{"compound": "bare TiN(100)", "system": "reaction C2H5O* → C2H4O + H* at a full inhibitor layer of ethanol (bound by EtOH → C2H5O* + ½ H2; 6.7 per nm²), 1.78 nm² cell", "method": "rev-vdW-DF2//r2SCAN+rVV10", "remark": "r2SCAN+rVV10 missed its lab check on layers' densities and losses; a structure isn't fully relaxed; an approximate top, which may be no true saddle; the reference surface relaxed to a lower form; the saddle may be that of another motion", "activation barrier [eV]": 2.77}
{"compound": "m-HfO2(-111) with surface hydroxyls present as bridging OH (2.3 nm⁻²) and terminal OH (2.3 nm⁻²)", "system": "tetrakis(dimethylamido)hafnium adsorbed on a full inhibitor layer of (dimethylamino)trimethylsilane (bound by SiMe3(NMe2) + H* → SiC3H9* + C2H7N; 3.1 per nm²), 1.31 nm² supercell, gas pressure 10 Pa", "method": "transition-state theory on ωB97M-V//r2SCAN+rVV10", "remark": "not checked against measurements; with estimated vibrations", "log10 of the equilibrium fractional coverage by the intact molecule, ignoring reactions (250 °C)": -8.8}
{"compound": "bare Co(0001) slab", "system": "reaction [C4H10O3P]* + Ru(tmm)(CO)3 → [C4H10O3P]Ru(tmm)(CO)2* + CO (Ru(tmm)(CO)3 = tricarbonyl(trimethylenemethane)ruthenium) at a full inhibitor layer of butylphosphonic acid (bound by BuPO3H2 → PC4H10O3* + ½ H2; 5.4 per nm²), less one molecule per cell,, 1.47 nm² supercell, gas pressure 10 Pa", "method": "transition-state theory on optB88-vdW//r2SCAN+rVV10", "remark": "not checked against measurements; a spectator ligand has slipped on or left its metal; an unconfirmed saddle; other bonds change too; the top may be a constrained point on the way into the layer; with estimated vibrations", "log10 of the net rate per site in s⁻¹, ignoring competing reactions (150 °C)": -34.8, "log10 of the net rate per site in s⁻¹, ignoring competing reactions (250 °C)": -28.5, "log10 of the net rate per site in s⁻¹, ignoring competing reactions (350 °C)": -24.1}
{"compound": "disordered RuO2 layer on Ru(0001), with 3.8 OH per nm² (a model of ruthenium's native oxide)", "system": "reaction Ti(NMe2)4 → Ti(NMe2)3* + NMe2* (Ti(NMe2)4 = tetrakis(dimethylamido)titanium), 1.57 nm² cell", "method": "rev-vdW-DF2//r2SCAN+rVV10", "remark": "r2SCAN+rVV10 missed its lab check on barriers; includes a change of the surface's moments; includes a rearrangement of the surface; its electronic state is in doubt; one patch of a glass that a learned potential made; other bonds change too", "activation barrier (from the adsorbed state) [eV]": 1.56}
{"compound": "bare (001) face of TiSi2 in the C54 structure (Strukturbericht notation)", "system": "reaction Ru(EtCp)(dmpd) → Ru(EtCp)* + dmpd* (Ru(EtCp)(dmpd) = (2,4-dimethylpentadienyl)(ethylcyclopentadienyl)ruthenium), 1.57 nm² supercell, gas pressure 10 Pa", "method": "transition-state theory on optB88-vdW//r2SCAN+rVV10", "remark": "r2SCAN+rVV10 missed its lab check on sticking probabilities; a higher saddle may lie on the way; its electronic state is in doubt; the adsorbed molecule has a nearly broken bond; the saddle may be that of another motion; the slab has a lower form", "log10 of the net rate per site in s⁻¹, ignoring competing reactions (150 °C)": 4.2, "log10 of the net rate per site in s⁻¹, ignoring competing reactions (250 °C)": 4.1, "log10 of the net rate per site in s⁻¹, ignoring competing reactions (350 °C)": 4.1, "log10 of the net rate per site in s⁻¹, ignoring competing reactions (450 °C)": 4.0}
{"compound": "bare Mo(110) slab", "system": "reaction MoF6 → MoF5* + F* at a full inhibitor layer of 3-hexyne (bound by hexyne → C6H9* + ½ H2; 3.3 per nm²), 1.54 nm² supercell, gas pressure 10 Pa", "method": "transition-state theory on optB88-vdW//r2SCAN+rVV10", "remark": "not checked against measurements; from a constrained structure, not a true saddle; the rate leaves out the wait in a deeper state, so may be far too fast; the top may be a constrained point on the way into the layer; with estimated vibrations", "log10 of the reverse rate constant in s⁻¹ (400 °C)": 2.7}
{"compound": "bare Rh(111)", "system": "reaction Ru(EtCp)2 → C14H17Ru* + H* (by C-H scission; Ru(EtCp)2 = bis(ethylcyclopentadienyl)ruthenium) at a full inhibitor layer of aniline (bound by aniline → C6H6N* + ½ H2; 3.0 per nm²), less one molecule per cell,, 0.99 nm² cell, gas at 10 Pa", "method": "transition-state theory on r2SCAN+rVV10", "remark": "not checked against measurements; r2SCAN+rVV10's magnetism here may be an artefact; with estimated vibrations", "Arrhenius activation energy of the reaction from the adsorbed state (250 °C) [eV]": 0.21, "log10 of the prefactor of the reaction from the adsorbed state in s⁻¹ (250 °C)": 13.0, "log10 of the rate constant of the reaction from the adsorbed state in s⁻¹ (250 °C)": 11.0, "log10 of the reverse rate constant in s⁻¹ (250 °C)": 7.4, "log10 of the reaction probability per collision (250 °C)": 0.0}
{"compound": "Ge(100)-(2×1) with H-Ge-Ge-H surface dimers (one H per dimer atom)", "system": "RuO4 adsorbed, 1.28 nm² supercell, gas pressure 10 Pa", "method": "transition-state theory on HSE06-D3(BJ)//r2SCAN+rVV10", "remark": "not checked against measurements; an electron probably moves on adsorption; its electronic state is in doubt", "log10 of the equilibrium fractional coverage by the intact molecule, ignoring reactions (250 °C)": -6.7}
{"compound": "bare Ru(0001) slab", "system": "reaction Ru(tmm)(CO)3 → C7H5O3Ru* + H* (by C-H scission; Ru(tmm)(CO)3 = tricarbonyl(trimethylenemethane)ruthenium) at a full inhibitor layer of imidazole (bound by imidazole → C3H3N2* + ½ H2; 4.4 per nm²), 1.57 nm² supercell, gas pressure 10 Pa", "method": "transition-state theory on optB88-vdW//r2SCAN+rVV10", "remark": "not checked against measurements; assumes that the H is carried off; from a constrained structure, not a true saddle; the inhibitors move aside, over an unknown barrier; the top may be a constrained point on the way into the layer; with estimated vibrations", "log10 of the net rate per site in s⁻¹, ignoring competing reactions (150 °C)": -6.6, "log10 of the net rate per site in s⁻¹, ignoring competing reactions (250 °C)": -5.6, "log10 of the net rate per site in s⁻¹, ignoring competing reactions (350 °C)": -4.8}
{"compound": "bare Cu(100) slab", "system": "reaction HfCp(NMe2)3 → Hf(C5H5)(NMe2)2* + NMe2* (HfCp(NMe2)3 = (cyclopentadienyl)tris(dimethylamido)hafnium), 1.01 nm² supercell, gas pressure 10 Pa", "method": "transition-state theory on rev-vdW-DF2//r2SCAN+rVV10", "remark": "this method missed its lab check on sticking probabilities; crowded by its periodic images; the adsorbed molecule has a nearly broken bond", "Arrhenius activation energy of the reaction from the adsorbed state (250 °C) [eV]": 0.76, "log10 of the rate constant of the reaction from the adsorbed state in s⁻¹ (250 °C)": 2.5, "log10 of the forward rate per site in s⁻¹, ignoring the reverse reaction (250 °C)": -1.4}
{"compound": "β-Si3N4(0001) with 6.0 Cl and 6.0 NH per nm²", "system": "reaction Cl* + HfCp(NMe2)3 → NMe2* + Hf(C5H5)Cl(NMe2)2 (HfCp(NMe2)3 = (cyclopentadienyl)tris(dimethylamido)hafnium), 1.50 nm² cell", "method": "rev-vdW-DF2//r2SCAN+rVV10", "remark": "not checked against measurements", "reaction energy (from the separated reactants to the adsorbed products) [eV]": -1.14, "reaction energy (from the separated reactants to the separated products) [eV]": -0.73, "desorption energy of the gaseous product [eV]": 0.41}
{"compound": "amorphous SiO2 with 4.1 OH/nm²", "system": "reaction C7H5O2* + H* → PhCOOH at a full inhibitor layer of benzoic acid (bound by PhCOOH + OH* → C7H5O2* + H2O; 3.4 per nm²), slab cell with a surface area of 1.45 nm²", "method": "transition-state theory on r2SCAN+rVV10", "remark": "this method missed its lab check on layers' densities and losses; an unconfirmed saddle; one patch of a glass that a learned potential made; the slab has a lower form; with estimated vibrations", "Arrhenius activation energy of the forward reaction (250 °C) [eV]": 0.95, "log10 of the prefactor of the forward reaction in s⁻¹ (250 °C)": 13.5, "log10 of the rate constant of the forward reaction in s⁻¹ (250 °C)": 4.4, "log10 of the reverse rate constant in s⁻¹ (250 °C)": 11.8}
{"compound": "amorphous TiO2 with 4.1 OH/nm²", "system": "reaction O-[C3H9Si]* + TiCl4 → O-TiCl3* + [C3H9Si]Cl at a full inhibitor layer of (dimethylamino)trimethylsilane (bound by SiMe3(NMe2) + H* → SiC3H9* + C2H7N; 3.4 per nm²), 1.46 nm² supercell, gas pressure 10 Pa", "method": "transition-state theory on optB88-vdW//r2SCAN+rVV10", "remark": "not checked against measurements; one patch of a glass that a learned potential made; with estimated vibrations", "log10 of the net rate per site in s⁻¹, ignoring competing reactions (150 °C)": -6.0, "log10 of the net rate per site in s⁻¹, ignoring competing reactions (250 °C)": -5.1, "log10 of the net rate per site in s⁻¹, ignoring competing reactions (350 °C)": -4.5}
{"compound": "ZnO(0001) (wurtzite, hydroxylated, bridging OH 5.6/nm²)", "system": "reaction [C6H6N]* + MoCl5 → Cl* + [C6H6N]MoCl4 at a full inhibitor layer of aniline (bound by aniline + OH* → C6H6N* + H2O; 4.9 per nm²), less one molecule per cell,, 1.44 nm² supercell, gas pressure 10 Pa", "method": "transition-state theory on r2SCAN+rVV10", "remark": "not checked against measurements; in the adsorbed product the ligand only bridges to the surface; its electronic state is in doubt; other bonds change too; the polar slab has an unscreened field; the reference layer relaxed to a lower form; with estimated vibrations", "Arrhenius activation energy of desorption of the gaseous product (400 °C) [eV]": 1.44, "log10 of the prefactor of desorption of the gaseous product in s⁻¹ (400 °C)": 18.9, "log10 of the rate constant of desorption of the gaseous product in s⁻¹ (400 °C)": 8.1}
{"compound": "0.50 ML O/W(110) in the (2×1) phase (3-fold hollow sites)", "system": "HfCl4 adsorbed on a full inhibitor layer of (dimethylamino)trimethylsilane (bound by SiMe3(NMe2) → SiC3H9* + C2H6N*; 1.2 per nm²), slab cell with a surface area of 1.70 nm²", "method": "r2SCAN+rVV10", "shortest distance from the molecule's Hf to the surface's W [Å]": 3.17, "shortest distance from the molecule's Hf to the surface's O [Å]": 2.11, "height of the precursor's Hf above the undisturbed layer's top heavy atom [Å]": -1.0, "net Bader charge of the adsorbed molecule [e]": -0.10}
{"compound": "amorphous Al2O3 with 7.2 OH/nm²", "system": "reaction O-H* + SiMe2(C2H4CF3)(NMe2) → O-SiMe2(C2H4CF3)* + HNMe2 (SiMe2(C2H4CF3)(NMe2) = (dimethylamino)dimethyl(3,3,3-trifluoropropyl)silane), slab cell with a surface area of 1.11 nm²", "method": "r2SCAN+rVV10", "remark": "not checked against measurements; one patch of a glass that a learned potential made; the slab has a lower form", "reaction energy (from the separated reactants to the adsorbed products) [eV]": -2.10, "desorption energy of the gaseous product [eV]": 0.82}